{"compound": "interstitial H near the interface of SiO2 on Si(001) under 1.5% biaxial tension", "system": "depth 8.2 Å in Si (interface 1), bonded to 2 Si in charge state +1 and to 1 Si in charge state -1", "method": "TASK", "remark": "one site in one model; the same calculation in HSE06 missed its lab check", "transition level above valence band of Si (+1/-1) [eV]": 0.53}
{"compound": "O vacancy near the interface in HfO₂/SiO₂/Si(001)", "system": "within the amorphous HfO₂ layer, at a distance of 1.6 Å from its first boundary with SiO₂ (interface 2), site with 3 nearest-neighbor Hf", "method": "r2SCAN", "remark": "one site in one model; one charge is only metastable; the glass itself may hold the carrier; the defect moves or rebonds away from this site; the same calculation in HSE06 missed its lab check", "transition level above valence band of Si (+1/0) [eV]": 1.07, "transition level above valence band of Si (0/-1) [eV]": 1.66}
{"compound": "near-interface N vacancy in Si₄O₅N₂/Si(001)", "system": "a-Si₄O₅N₂ side, 1.9 Å from interface 2, site with 3 Si nearest neighbors", "method": "TASK", "remark": "one site in one model; one charge is only metastable; the defect moves or rebonds away from this site; the same calculation in HSE06 missed its lab check", "transition level above valence band of Si (+1/-1) [eV]": 1.37}
{"compound": "O vacancy near the interface in Hf₀.₅Zr₀.₅O₂/SiO₂/Si(001)", "system": "0.4 Å into the amorphous SiO2 from interface 3, the second interface of SiO2 with Hf0.5Zr0.5O2, at a site bonded to 1 Hf + 1 Si + 1 Zr", "method": "HISS", "remark": "one site in one model; one charge is only metastable; not converged with the cell's size; the same calculation in HSE06 missed its lab check", "transition level above valence band of Si (+2/0) [eV]": -0.01, "transition level above valence band of Si (+1/0) [eV]": -1.10}
{"compound": "interstitial hydrogen near the Si₃N₄/Si(001) heterointerface", "system": "amorphous Si₃N₄ layer, 1.3 Å away from interface 2, bonded to 1 nitrogen when the charge is +1 and to 1 silicon when it is -1", "method": "HISS", "remark": "one site in one model; one charge is only metastable; a lower state of another sort isn't counted; the defect moves or rebonds away from this site; the same calculation in HSE06 missed its lab check", "transition level above valence band of Si (+1/0) [eV]": 3.02}
{"compound": "V_O–H complex near the Si(001)/Al₂O₃ interface", "system": "0.2 Å into the amorphous Al2O3 from interface 1, the upper (001) face of Si against Al2O3", "method": "TASK", "remark": "one site in one model; a metastable level in HSE06; its depth differs with its charge; the same calculation in HSE06 missed its lab check", "transition level above valence band of Si (0/-1) [eV]": 0.52}
{"compound": "near-interface O vacancy in HfO₂/Si(001)", "system": "HfO₂ on the top face of Si(001), site bonded to 3 Hf in the amorphous HfO₂, 2.7 Å from interface 1", "method": "HSE06", "remark": "one site in one model; one charge is only metastable; this method missed its lab check", "transition level above valence band of Si (+1/0) [eV]": 1.29, "transition level below conduction band of Si (+1/0) [eV]": -0.16, "transition level above valence band of amorphous HfO2 (+1/0) [eV]": 3.55, "transition level below conduction band of amorphous HfO2 (+1/0) [eV]": 2.01}